DFT results

- the reactant complex of the gas-phase protolysis MoOF4 + CH3CH(CH3)OH → MoO(CH3CH(CH3)O)F3 + HF, singlet: PBE0-D3(BJ)//ωB97X-D3(BJ) (remark: not checked against measurements) enthalpy at 298 K with respect to the infinitely separated reactants -74.4 kJ mol⁻¹
- the reactant complex of the gas-phase oxidative addition Rh(EtCp) + CH3CH2I → Rh(C2H5)(EtCp)I, triplet: PBE0-D3(BJ)//ωB97X-D3(BJ) (remark: not checked against measurements) enthalpy at 298 K with respect to the infinitely separated reactants -106.1 kJ mol⁻¹
- reactant complex of the gas-phase addition Mo((CH3)3CN)2(N(CH3)2)2 + BH3 → MoH(BH2NC(CH3)3)((CH3)3CN)(N(CH3)2)2, spin-zero state: r2SCAN-D4//ωB97X-D3(BJ) (remark: not checked against measurements) enthalpy at 298 K with respect to the infinitely separated reactants -169.7 kJ mol⁻¹
- reactant complex of the gas-phase abstraction Al(CH3CH(CH3)O)(CH3)2 + F → Al(CH3CH(CH3)O)(CH2)(CH3) + HF, doublet spin state: ωB97M-V//ωB97X-D3(BJ) (remark: not checked against measurements) enthalpy at 298 K with respect to the infinitely separated reactants -340.4 kJ mol⁻¹
- reactant-side complex (gas-phase protolysis, Mo(OH)<sub>2</sub>F<sub>4</sub> + H<sub>2</sub>O → Mo(OH)<sub>3</sub>F<sub>3</sub> + HF), spin-zero state: PW6B95-D3(BJ)//ωB97X-D3(BJ) (remark: not checked against measurements) enthalpy at 298 K with respect to the infinitely separated reactants -43.7 kJ mol⁻¹
- reactant complex of the gas-phase abstraction Ni(EtCp)2 + F → Ni(cyclo[C(CHCH3)CHCHCHCH])(EtCp) + HF, doublet spin state: PW6B95-D3(BJ)//ωB97X-D3(BJ) (remark: not checked against measurements) enthalpy at 298 K with respect to the infinitely separated reactants -207.4 kJ mol⁻¹
- reactant complex (RC) for the addition reaction WOF<sub>4</sub> + HF → W(OH)F<sub>5</sub> in the gas phase, spin-zero state: PBE0-D3(BJ)//ωB97X-D3(BJ) (remark: not checked against measurements) enthalpy at 298 K with respect to the infinitely separated reactants -32.9 kJ mol⁻¹
- product complex of the gas-phase ligand exchange Mo(CH2CHCH2)Cp(CO)2 + SiCl4 → MoCpCl(CO)2 + SiCl3CH2CHCH2, spin-zero state: PW6B95-D3(BJ)//ωB97X-D3(BJ) (remark: not checked against measurements) enthalpy at 298 K with respect to the infinitely separated reactants 1.0 kJ mol⁻¹
- reactant-side complex (gas-phase protolysis, Zr(NH<sub>2</sub>)<sub>2</sub>F<sub>2</sub> + NH<sub>3</sub> → Zr(NH<sub>2</sub>)<sub>3</sub>F + HF), spin-zero state: PW6B95-D3(BJ)//ωB97X-D3(BJ) (remark: not checked against measurements) enthalpy at 298 K with respect to the infinitely separated reactants -67.6 kJ mol⁻¹
- exit-channel complex of the gas-phase NbH<sub>3</sub>F<sub>2</sub> + SiH<sub>4</sub> → NbH<sub>4</sub>F + SiH<sub>3</sub>F ligand exchange, spin-zero state: r2SCAN-D4//ωB97X-D3(BJ) (remark: not checked against measurements) enthalpy at 298 K with respect to the infinitely separated reactants 6.4 kJ mol⁻¹
- reactant complex of the gas-phase ligand exchange Ir(acac)(cod) + Al(CH3)3 → Ir(CH3)(cod) + Al(acac)(CH3)2, singlet; acac: acetylacetonate, cod: 1,5-cyclooctadiene: ωB97M-V//ωB97X-D3(BJ) (remark: not checked against measurements) enthalpy at 298 K with respect to the infinitely separated reactants -65.6 kJ mol⁻¹
- pre-reactive complex for the protonolysis reaction W(OH)2F4 + H2O → W(OH)3F3 + HF in the gas phase, spin singlet: ωB97M-V//ωB97X-D3(BJ) (remark: not checked against measurements) enthalpy at 298 K with respect to the infinitely separated reactants -44.0 kJ mol⁻¹